formula & symmetry & functional & result \\
\hline
C12H16N2O12 & P-1, No. 2 & r2SCAN+rVV10 & gap slope with pressure -84.8 meV/GPa; calculated gap slope with log volume 1.51 eV; hydrostatic bulk modulus 17.8 GPa \\
GaIrMg & I212121, No. 24 & DFT-r2SCAN & nearest neighbours (Ir–Ga) 2.53 Å; nearest neighbours (Mg–Ir) 2.79 Å \\
FeN2H4PO4 & Pccn, No. 56 & DFT-r2SCAN & energy above hull 92 meV/atom; cohesive energy 4.36 eV/atom; density 2.87 g/cm³ \\
MgPt3Zn2 & Cmmm & DFT-r2SCAN & reflectance (450 nm) 53 %; reflectance (550 nm) 57 %; reflectance (633 nm) 60 %; reflectance (650 nm) 60 % \\
IrRuFeGe & F-43m, No. 216 & DFT-r2SCAN & nearest neighbours (Fe–Ir) 2.60 Å; nearest neighbours (Fe–Ru) 2.60 Å; nearest neighbours (Ru–Ge) 2.60 Å \\
AgHfO5P & C2/c, No. 15 & r2SCAN shifted to the HSE06 gap & refractive index at long wavelengths 1.83; electronic permittivity 3.34; refractive index at 589 nm 1.85; birefringence at long wavelengths 0.101; birefringence at 589 nm 0.109; Abbe number 47 \\
RhLi & P-6m2, No. 187 & DFT-r2SCAN & bulk modulus 118 GPa \\
BaSr4Nb5O15 & P4/mmm & DFT-r2SCAN & bulk modulus 189 GPa \\
FeBiBa2O6 & Fm-3m, No. 225 & DFT-HSE06 & sizes of the largest moments within atomic spheres (Fe) 3.99 μB \\
Ba3AsP2 & P-62m, No. 189 & r2SCAN+rVV10 shifted to the HSE06 gap & refractive index at 589 nm (across c) 2.82; refractive index at 589 nm (along c) 3.13 \\
IrSc2 & Fd-3m, No. 227 & DFT-r2SCAN & states at Fermi level with spin-orbit coupling 1.15 per eV per atom; cohesive energy with spin-orbit coupling 5.59 eV/atom \\
GaZnFe4C2 & P-6m2, No. 187 & DFT-r2SCAN & elastic constant (C11) 338 GPa; elastic constant (C12) 102 GPa; elastic constant (C13) 120 GPa; elastic constant (C33) 322 GPa; elastic constant (C44) 94.0 GPa \\
PtLa2P & R-3m, No. 166 & r2SCAN+rVV10 & mean Bader basin volume (La) 22.1 Å³; mean Bader basin volume (Pt) 32.8 Å³; mean Bader basin volume (P) 31.5 Å³ \\
Co3Te2Se2 & C2/m, No. 12 & DFT-HSE06 & calculated band gap 0.00 eV \\
RaGe7P12 & R-3, No. 148 & DFT-r2SCAN & nearest neighbours (P–P) 2.19 Å; nearest neighbours (Ge–P) 2.30 Å; nearest neighbours (Ra–P) 3.58 Å \\
Ba2YbSbO6 & Fm-3m & DFT-r2SCAN & electrons per atom (filled shells, Ba 5p) 5.9; band centre from the valence band top (filled shells, Ba 5p) -11.00 eV; electrons per atom (filled shells, Yb 5d) 1.4; band centre from the valence band top (filled shells, Yb 5d) -3.08 eV; electrons per atom (filled shells, Yb 4f) 13; band centre from the valence band top (filled shells, Yb 4f) -1.36 eV \\
HoN3O9 & P21/c, No. 14 & r2SCAN+rVV10 & nearest neighbours (N–O) 1.22 Å; nearest neighbours (Ho–O) 2.30 Å \\
AuRhGd2 & Amm2, No. 38 & DFT-r2SCAN & electrons per atom (filled shells, Gd 5d) 2.1; band centre from the Fermi level (filled shells, Gd 5d) -2.37 eV; electrons per atom (filled shells, Gd 4f) 7.0; band centre from the Fermi level (filled shells, Gd 4f) -5.37 eV; electrons per atom (filled shells, Rh 4d) 8.5; band centre from the Fermi level (filled shells, Rh 4d) -2.16 eV \\
PbRbSbO4 & P21/m, No. 11 & DFT-r2SCAN & energy above hull 140 meV/atom; cohesive energy 3.96 eV/atom; density 5.24 g/cm³; formation energy with spin-orbit coupling -1.419 eV/atom \\
Ni2Sc3Ge4 & C2/m, No. 12 & DFT-r2SCAN & states at the Fermi level 0.37 per eV per atom \\
Ga2Ni6Er3 & Im-3m, No. 229 & DFT-r2SCAN & field gradient Vzz (Ni) -3.12 ×10²¹ V/m²; field gradient's asymmetry (Ni) 0.02; quadrupole coupling size (Ni) 12.2 MHz; highest NQR line (Ni) 6.12 MHz; field gradient Vzz (Ga) 5.23 ×10²¹ V/m²; field gradient's asymmetry (Ga) 0.00 \\
SnPt3Y4 & Pmm2, No. 25 & DFT-r2SCAN & states at the Fermi level per eV per atom of its element (Y 4d) 0.87; states at the Fermi level per eV per atom of its element (Pt 5d) 0.14; states at the Fermi level per eV per atom of its element (Sn 5s) 0.026; states at the Fermi level per eV per atom of its element (Sn 5p) 0.62 \\
Ta5Si3B & P63/mcm, No. 193 & DFT-r2SCAN & plasma frequency 3.68 eV; rms Fermi velocity 4.46 ×10⁵ m/s; resistivity times mean free path 17.2 ×10⁻¹⁶ Ω m²; lowest plasma frequency 3.49 eV; highest plasma frequency 4.02 eV; resistivity times mean free path along best axis 14.8 ×10⁻¹⁶ Ω m² \\
SrCuN & Pnma & DFT-r2SCAN & shear modulus 36.8 GPa; Young's modulus 94.6 GPa; Poisson ratio 0.29; density 5.15 g/cm³; hydrostatic bulk modulus 73.9 GPa; universal anisotropy index 0.20 \\